Simulation summary

Pca2₁ ZrO2 with Ce on 12.5% of cation sites, the dopants filling neighbouring cation planes one after another along b, σ = 0, Zr28Ce4O64 supercell | r2SCAN (remark: not checked against measurements) | theoretical VBM–CBM gap (counting any defect levels) 2.30 eV
vacancy-compensated Eu-doped Pca2₁ HfO2, Eu on 6.25% of cation sites and vacancies on 1.56% of O sites, relaxed lattice parameters and positions (zero stress), one Hf30Eu2O63 SQS, no configurational averaging | r²SCAN+rVV10 (remark: not checked against measurements; 4f levels left out) | theoretical VBM–CBM gap (counting any defect levels) 3.81 eV
In,Nb co-doped antipolar orthorhombic Pbca Hf0.5Zr0.5O2 with 12.5% In and 12.5% Nb on the cation sites, relaxed lattice parameters and positions (zero stress), one Hf12Zr12In4Nb4O64 SQS, no configurational averaging | r2SCAN (remark: not checked against measurements) | theoretical VBM–CBM gap (counting any defect levels) 3.46 eV
Ba-doped SrTiO3 perovskite (1 Ba replacing Sr per 4 f.u.), (001) film at -2% biaxial strain, space group Cmm2 | DD-PBE0 on r²SCAN+rVV10 geometries (remark: not checked against measurements; for one orientation of the dopants; its symmetry isn't settled) | theoretical VBM–CBM gap 3.43 eV